Computed values

CdGe2O5 (space group P-1, #2) | r²SCAN | static εr 12.9
Zr3Bi2Sb (space group Cmcm, #63) | r2SCAN+rVV10, from the optical spectrum | plasma frequency of the Drude term 2.33 eV
Ag3SbO4 (space group P41) | r²SCAN | bulk modulus K 93 GPa
kesterite Cu2ZnGeS4 (space group I-4), temperature: 300 | r²SCAN | κL along the highest-κ direction at 300 K (r2SCAN, BTE) 8.26 W m-1 K-1 | mean κ_lat at 300 K with no phonon–isotope scattering (r2SCAN phonon BTE) 8.33 W m-1 K-1 | four-phonon (4ph) share of scattering among the phonons responsible for heat transport at 300 K from the Peierls–Boltzmann equation in r2SCAN 12.2 % | r2SCAN BTE mean free path Λ50 at 50% thermal conductivity accumulation at 300 K 154.5 nm | a-axis lattice thermal conductivity at 300 K (r2SCAN, phonon BTE) 8.26 W m-1 K-1 | κ_lat,b (300 K, BTE, r2SCAN) 8.26 W m-1 K-1
HoAu3Ga7 (space group R-3c, #167) | r2SCAN+rVV10 (remark: 4f moments left out) | net magnetic moment μ 0.00 μ_B/atom
Bi4ZnO9 (space group P2/c) | r²SCAN | cell volume per atom 14.4 A^3/atom
icosahedral boron arsenide (B6As) | HSE06 | computed energy gap 3.40 eV; vs experimental value: band gap 3.47 eV
lithiophilite (LiMnPO4) | r2SCAN+U (remark: without LO-TO splitting) | top zone-centre optical mode 1130 1/cm
MgNi4Pt(1 1 0) (space group F-43m, #216) | r²SCAN | surface formation energy 1.85 J/m^2
ordered Hg0.5Zn0.5Te0.25Se0.75 (space group C2, #5) | AMSET without the carriers' screening of phonons (r2SCAN's bands fitted to HSE06's, with spin-orbit coupling) | hole mobility at 600 K (AMSET) 16 cm²/Vs | peak thermoelectric power factor (PF) for holes calculated with AMSET at 600 K 10.1 μW/(cm K²) | AMSET thermopower at 600 K for 10¹⁹ cm⁻³ hole doping 368 uV/K | ZT_max (p-type, T = 600 K, κph assumed) 0.39 | hole mobility μh at 600 K along the second-highest-mobility axis (AMSET) 15 cm²/Vs | Fröhlich scattering rate for holes in the pristine material at 600 K 171.9 per ps
MgMn3Cr8O16 (space group P-4m2, #115) | r2SCAN+U (remark: the magnetic order is undecided) | net magnetic moment μ 0.11 μ_B/atom
K2N2Cl(1 1 -2) (space group C2/m, #12) | r2SCAN+rVV10 (remark: perhaps lowered by a distortion) | surface formation energy 0.44 J/m^2
Mg2Ga2Te5 (space group P-3m1, #164) | Boltzmann equation in r2SCAN+rVV10 | fractional contribution of intermode tunnelling to κph at T = 300 K from the phonon Boltzmann equation in r2SCAN 3.49 % | anisotropy factor κ_lat(max)/κ_lat(min) at T = 300 K from the BTE with the r2SCAN meta-GGA 4.82 | lattice contribution to the thermal conductivity along the least conducting axis at 300 K, calculated by solving the BTE with the r²SCAN functional 0.80 W m-1 K-1 | mean ratio of phonon line width to phonon frequency at 300 K (DFT-BTE, r2SCAN) 2.76 % | ⟨κ_latt⟩ at 300 K (r2SCAN, plus dispersion for layers and chains) 2.83 W m-1 K-1
KGe2N3 (space group Cmc2_1, #36) | r²SCAN | net magnetic moment μ 0.00 μ_B/atom
LaAu3Si2 (space group Cmcm, #63) | r²SCAN | net magnetic moment μ 0.00 μ_B/atom
Ba4CaCu2O6(CO3) (space group Cmm2, #35) | r2SCAN+U+rVV10 | cell volume per atom 15.8 A^3/atom